First-principles data

According to r2SCAN, the (20-21) face of Y3GaN2 (yttrium gallium nitride) [P6_3/mmc, no. 194] has a surface energy of 1.20 J/m². At the Boltzmann equation in the hybrid HSE06 level, magnesite (magnesium carbonate) (temperature: 300, grain: 20) shows a mean lattice thermal conductivity at 300 K by the Boltzmann equation in HSE06 of 15.19 W/(m K), a lattice thermal conductivity in its worst direction at 300 K by the Boltzmann equation in HSE06 of 14.94 W/(m K), a ratio of the best direction's lattice thermal conductivity to the worst's at 300 K by the Boltzmann equation in HSE06 of 1.03, a mean width of the phonons, as a share of their frequency, at 300 K by the Boltzmann equation in HSE06 of 0.91 %, a share of the lattice thermal conductivity that is tunnelling between modes at 300 K by the Boltzmann equation in HSE06 of 2.24 % and a mean lattice thermal conductivity in HSE06 at 300 K in grains of 20 nm of 7.8 W/(m K). In the lab, MgCO3 (R-3c) shows a thermal conductivity of 5.83 W/(m K) (magnesite, polycrystal, 298 K, average over crystal orientations). According to r2SCAN, Zn3NF3 [Pm-3m, no. 221] has a net magnetic moment of 0.00 μB per atom. According to r²SCAN's bands fitted to HSE06's (with spin-orbit coupling), Te4S [P3_221, no. 154] (temperature: 300, bands: hse06, carriers: electrons, doping: 19) has a band gap of the bands used, in HSE06 with spin-orbit coupling of 0.90 eV. At the r2SCAN level, Hf7PtBa4Ra4O24 [P-3m1, no. 164] shows a formation energy of -3.36 eV per atom. According to r²SCAN+rVV10, Mg3HgSb8 [C222] has a density of 5.56 g/cm³, an energy above competing phases of 53 meV/atom and a cohesive energy of 2.53 eV/atom. According to r²SCAN+U, CuAmO2 (copper americium oxide) [R-3m, no. 166] has a formation energy of -2.26 eV per atom. According to r²SCAN+D4, PtGeS [Pca21] has a shear modulus of 88 GPa and a Young's modulus of 222 GPa. At the r²SCAN+U level, Cs2TlCuO2 (cesium thallium copper oxide) [C2/c, no. 15] shows a density of 5.79 g/cm³ and an energy above competing phases of 42 meV/atom. At the r²SCAN with spin-orbit coupling level, AuSe (gold monoselenide) [P2_1/c, no. 14] shows an inversion energy by r2SCAN (negative if inverted) of 0.07 eV. At the phonons at Γ and the response to a field (r²SCAN+rVV10) level, GaAl2Sb3 [Cc] shows a static permittivity, as AMSET was given it of 12.7 and a polar phonon's effective energy of 34 meV. At the PBEsol level, GaNbN2 [P63/mmc] shows a formation energy of -0.71 eV per atom. At the r2SCAN level, ZnWMoN4 [R3m] (temperature: 300) shows a lattice thermal conductivity in its best direction at 300 K by the Boltzmann equation in r2SCAN of 25.69 W/(m K), a mean lattice thermal conductivity with one isotope of each element at 300 K by the Boltzmann equation in r2SCAN of 20.87 W/(m K), a share of the heat-carrying phonons' scattering that is by four-phonon collisions at 300 K by the Boltzmann equation in r2SCAN of 18.0 %, a free path beyond which half of the heat is carried at 300 K by the Boltzmann equation in r2SCAN of 26.7 nm, a lattice thermal conductivity along a at 300 K by the Boltzmann equation in r2SCAN of 25.69 W/(m K) and a lattice thermal conductivity along b at 300 K by the Boltzmann equation in r2SCAN of 25.69 W/(m K). At the r2SCAN level, the (0001) face of YAl3Ge3 (yttrium aluminum germanide) [R-3, no. 148] shows a surface energy of 0.91 J/m². According to HSE06, Cu3TaTe4 (copper tantalum telluride) [Fmm2, no. 42] has a computed band gap of 1.63 eV. According to HSE06, ZnBeS2 (zinc beryllium sulfide) [Pmm2, no. 25] has a formation energy of -1.05 eV per atom. At the r2SCAN level, B2P2O7F2 [R-3, no. 148] shows a volume of 10.8 Å³ per atom. According to r²SCAN+rVV10, ZnB4N4 [P-3m1, no. 164] has a volume of 9.7 Å³ per atom. According to r2SCAN, the (0001) face of InCrTe2 (indium chromium telluride) [P-3m1, no. 164] has a surface energy of 0.13 J/m². According to r²SCAN+rVV10, Li2HgTe2 (lithium mercury telluride) [Fdd2, no. 43] has a shear modulus of 13 GPa and a Young's modulus of 34 GPa. At the r²SCAN+rVV10 level, CoSn3F3 (cobalt tin fluoride) [Pm-3m, no. 221] shows a formation energy of -1.56 eV per atom. At the r²SCAN+U level, CdMnIn4O8 (cadmium manganese indium oxide) [F-43m, no. 216] shows a bulk modulus of 148 GPa. At the linear response in r²SCAN level, LaRh2B2 (lanthanum rhodium boride) [Fddd, no. 70] (spin-orbit: if heavy) shows an electron-phonon coupling λ of 0.49. At the r2SCAN level, CuZr2N3 (copper zirconium nitride) [R-3m, no. 166] shows a volume of 13.2 Å³ per atom.